Q: What does DFT (PBEsol) give for the (001) facet of yttrium sesquioxide (Y₂O₃) (P4̄2₁c) (5.9 Å slab)?
A: The mean distance to the nearest neighbour is 2.059 Å, the distance between the film's outermost nuclei is 4.713 Å and the shortest distance between two atoms is 1.991 Å.

Task: estimate the DFT (PBE) result for the (110) facet of Nb-Co-Al compound NbCo₂Al (P4/mmm) (4.0 Å slab).
Answer: mean distance to the nearest neighbour 2.476 Å, distance between the film's outermost nuclei 2.355 Å and shortest distance between two atoms 2.459 Å

Q: What does DFT (PBEsol) give for the (100) surface of Ti2CSi (Imm2) (8.8 Å film)?
A: The mean distance to the nearest neighbour is 2.087 Å, the distance between the film's outermost nuclei is 7.804 Å and the shortest distance between two atoms is 1.904 Å.

Task: estimate the DFT-LDA result for the (100) facet of Ru-Ga compound RuGa₃ (P4₂/mnm) (9.6 Å slab).
Answer: mean distance to the nearest neighbour 2.436 Å, distance between the film's outermost nuclei 8.027 Å and shortest distance between two atoms 2.382 Å

Q: What does DFT (PBEsol) give for the (110) surface of Li3Ag2 (P4/mmm) (6.7 Å film)?
A: The mean distance to the nearest neighbour is 2.661 Å, the distance between the film's outermost nuclei is 4.920 Å and the shortest distance between two atoms is 2.541 Å.

Task: estimate the DFT (PBEsol) result for the (0001) surface of TaGe2 (P6222) (9.0 Å film).
Answer: mean distance to the nearest neighbour 2.608 Å, distance between the film's outermost nuclei 7.098 Å and shortest distance between two atoms 2.558 Å

Q: What does PBE+D3(BJ) give for a 2D sheet of ordered Hf₀.₇₅Ti₀.₂₅Se₂ (C2/m) (1L) (remark: doubtful: the cell's symmetry or starting geometry may have kept it from a lower structure)?
A: The mean distance to the nearest neighbour is 2.623 Å.

Q: What does DFT (PBE) give for the (100) facet of Pt3 Se4 Te2 (C2/m) (13.4 Å slab)?
A: The mean distance to the nearest neighbour is 2.543 Å, the distance between the film's outermost nuclei is 12.26 Å and the shortest distance between two atoms is 2.445 Å.

Q: What does DFT (r2SCAN) give for a 2D sheet of S3 Se1 Sn1 Ta1?
A: The mean distance to the nearest neighbour is 2.515 Å, the height between the outermost atoms is 3.205 Å, the lattice constant a is 7.127 Å, the lattice constant b is 13.13 Å, the mean distance from S to its 3 nearest neighbours is 2.547 Å and the mean distance from Se to its 3 nearest neighbours is 2.664 Å.

Q: What does DFT (PBEsol) give for a (010)-cut slab of disilicon dinitride oxide (Si₂N₂O) (~8 Å thick, outermost N replaced by P)?
A: The mean distance to the nearest neighbour is 1.707 Å, the height between the outermost atoms is 8.384 Å and the distance from a replaced site to the nearest atom of the rest of the film is 2.077 Å.

Task: estimate the DFT (PBE) result for the (112̄0) facet of niobium molybdenum nitride (NbMoN₂) (P6̄m2) (8.9 Å slab).
Answer: mean distance to the nearest neighbour 2.100 Å, distance between the film's outermost nuclei 7.376 Å and shortest distance between two atoms 2.023 Å

Q: What does DFT (PBE) give for the (010) surface of orthorhombic ZnSiN2 (Pna21) (15.8 Å film)?
A: The mean distance to the nearest neighbour is 1.808 Å, the distance between the film's outermost nuclei is 14.67 Å and the shortest distance between two atoms is 1.663 Å.

Task: estimate the DFT (r2SCAN) result for the (100) facet of chromium orthoniobate (CrNbO₄) (I4̄m2) (7.7 Å slab).
Answer: mean distance to the nearest neighbour 1.901 Å, distance between the film's outermost nuclei 6.392 Å and shortest distance between two atoms 1.802 Å

Task: estimate the DFT (PBE) result for the (112̄0) facet of B1 In1 P2 (R3m) (7.4 Å slab).
Answer: mean distance to the nearest neighbour 2.095 Å, distance between the film's outermost nuclei 6.594 Å and shortest distance between two atoms 1.922 Å

Q: What does DFT (PBEsol) give for the (010) facet of nickel monosilicide (NiSi) (Pmmn) (6.5 Å slab)?
A: The mean distance to the nearest neighbour is 2.301 Å, the distance between the film's outermost nuclei is 4.850 Å and the shortest distance between two atoms is 2.267 Å.

Q: What does DFT (PBE) give for the (001) facet of rock salt silver monochloride (Fm3̄m) (14.0 Å slab)?
A: The mean distance to the nearest neighbour is 2.779 Å, the distance between the film's outermost nuclei is 11.35 Å and the shortest distance between two atoms is 2.746 Å.